Simulation summary

## Sb3 Sn1 [No. 166]
r2SCAN meta-GGA results
ρ_calc: 6.51 g cm⁻³
formation energy ΔEcp relative to the most competing phases: 18 meV per atom
E_coh per atom: 2.72 eV/atom
density of states at the Fermi level: 0.27 per eV per atom